Computed values

DFT (r2SCAN) predicts that orthorhombic CoPt3 (Pmmm, no. 47) has a formation energy of -0.08 eV/atom.